Calculated properties

formula & system & theory & remark & result \\
\hline
(101)-oriented α-cristobalite SiO$_2$ with 4.9 single surface silanol groups per square nanometer & etch step (*NH)SiF(CH3)2 + HCl(g) → *NH2 + SiClF(CH3)2(g) (HCl breaking the last Si-N back bond), 1.63 nm² cell & transition-state theory on RPBE//r2SCAN+rVV10 & r2SCAN+rVV10 missed its lab check on barriers; a higher saddle may lie on the way; the saddle covers only a later part of the step & common logarithm of the rate in s⁻¹ per empty site for crossing the barrier from the gas at 1 Torr and 25 °C -9.5; common logarithm of the rate in s⁻¹ per empty site for crossing the barrier from the gas at 1 Torr and 250 °C -4.6; common logarithm of the rate in s⁻¹ per empty site for crossing the barrier from the gas at 1 Torr and 600 °C -2.0; log10 k (k in s⁻¹, reaction from the adsorbed state, 25 °C) -1.5 \\
Ge(111) with each top-layer Ge atom bearing one H & reaction Ge-H* + TiCl4 → Ge-TiCl3* + HCl (ligand exchange on a hydrogen-ended surface), 1.25 nm² cell & transition-state theory on rev-vdW-DF2//r2SCAN+rVV10 & not checked against measurements & lg(r/s⁻¹) per free surface site, gas → TS, 1 Torr, 100 °C -15.7; lg(r/s⁻¹) per free surface site, gas → TS, 1 Torr, 200 °C -12.0; lg(r/s⁻¹) per free surface site, gas → TS, 1 Torr, 300 °C -9.6; lg(r/s⁻¹) per free surface site, gas → TS, 1 Torr, 400 °C -7.9; log10 of the surface reaction rate constant in s⁻¹, starting from the adsorbed state, at 100 °C -7.9; log10 of the surface reaction rate constant in s⁻¹, starting from the adsorbed state, at 200 °C -3.6 \\
H/Si(100)-(2×1) with H-Si-Si-H dimers & etch step H2O2(g) → H2O (near the surface, with no covalent bond to it) + O (on the site's neighbour Si and a further Si), with the surface's Si-Si and As-Si parted (the first reaction of H2O2 near the Si-Si back bond of (*Si)2(*SiH)SiH; doped with As; As in place of a subsurface Si, two bonds from the site), 1.18 nm² cell & transition-state theory on RPBE//r2SCAN+rVV10 & r2SCAN+rVV10 missed its lab check on barriers; a state is metallic, and so sensitive to the k-mesh; another bond may react more easily; for very heavy doping, and the dopant's effect is uncertain by about 0.1 eV & common logarithm of the rate in s⁻¹ per empty site for crossing the barrier from the gas at 1 Torr and 25 °C -1.3; common logarithm of the rate in s⁻¹ per empty site for crossing the barrier from the gas at 1 Torr and 250 °C 0.9; common logarithm of the rate in s⁻¹ per empty site for crossing the barrier from the gas at 1 Torr and 600 °C 2.3 \\